Task: estimate the r2SCAN result for the 119Sn Mössbauer spectrum of Ba2Pt4Ga3Sn (P-4m2, no. 115).
Answer: isomeric shift of Sn referred to CaSnO3 or SnO2 1.85 mm/s, ΔE_Q(Sn) 0.66 mm/s, V_zz(Sn) -7.95 ×10²¹ V/m² and EFG asymmetry parameter η at the Sn site 0.00

Task: estimate the r2SCAN+rVV10 result for Ag7Te3Se (Cm, no. 8).
Answer: V_zz(Se) -8.43 ×10²¹ V/m² and EFG asymmetry parameter η at the Se site 0.64

Q: What does r2SCAN+U give for Ta2VO6 (C2/m, no. 12)?
A: The linear pressure coefficient of E_g is -29.4 meV/GPa, the calculated ∂E_g/∂(ln V) is 3.50 eV, the calculated logarithmic volume derivative of the minimum direct bandgap is 3.73 eV, the slope of ln(magnetic moment) vs. ln(volume) is 0.06 and the hydrostatic bulk modulus is 119 GPa.

Task: estimate the r2SCAN result for Mg3ZrAu2 (Pmc2_1, no. 26).
Answer: ε_2 at 3 eV excluding the intraband (Drude) term 9.4 and ε_2 at 5 eV excluding the intraband (Drude) term 5.3

Task: estimate the r2SCAN result for CuAu5Zn8 (I-4).
Answer: density of states at the Fermi level 0.29 per eV per atom

Q: What does r2SCAN+rVV10 give for C15H12CoN6O3 (P-1)?
A: The energy above hull (E_hull) is 384 meV atom⁻¹, the cohesive energy E_c is 5.02 eV atom⁻¹ and the crystal density is 1.59 g cm⁻³.

Q: What does r2SCAN give for Ta5Ga2Sn (I4/mcm)?
A: The reflectivity at 450 nm is 46 %, the reflectivity at 550 nm is 47 %, the reflectivity at 633 nm is 49 % and the reflectivity at 650 nm is 49 %.

Q: What does r2SCAN give for MnPd6Au2 (C2/m, no. 12)?
A: The minimum Mn–Pd interatomic distance is 2.77 angstrom, the minimum Pd–Au interatomic distance is 2.77 angstrom and the shortest Pd–Pd bond length is 2.77 angstrom.

Q: What does r2SCAN give for Cu2AuZn2 (P4/mbm)?
A: The Cu 3d contribution to N(E_F) in states per eV per Cu atom is 0.061, the Au 5d contribution to N(E_F) in states per eV per Au atom is 0.088 and the Zn 3d contribution to N(E_F) in states per eV per Zn atom is 0.006.

Q: What does r2SCAN give for Pd8P2Te (C2/m, no. 12)?
A: The average Pd Bader charge is -0.05 e, the average P Bader charge is 0.07 e and the average Te Bader charge is 0.22 e.

Q: What does HSE06 give for AgIr3O9 (P2_1/m, no. 11)?
A: The calculated electronic band gap is 0.00 eV.

Task: estimate the r2SCAN result for CoPd2Au (R-3m, no. 166).
Answer: Fermi-level DOS including spin-orbit effects 0.83 per eV per atom

Task: estimate the r2SCAN+rVV10 result for LiInAl2Cl8 (P-3m1).
Answer: m_e* (∥ ab) 2.0 m0 and electron effective mass m_e* along the c direction 46 m0

Q: What does r2SCAN+rVV10 give for SrAuCrTe3 (P2_1/m, no. 11)?
A: The average Sr Bader charge is 1.47 e, the average Au Bader charge is -0.36 e, the average Cr Bader charge is 1.05 e and the average Te Bader charge is -0.72 e.

Q: What does r2SCAN give for La3Pt2Sn3 (Cmcm)?
A: The resistivity × MFP, worst axis is 64.5 ×10⁻¹⁶ Ω m².

Q: What does r2SCAN+rVV10 give for C29H29NO8S2 (P1, no. 1)?
A: The valence-band separation E_v1 − E_v2 is 0.00 eV.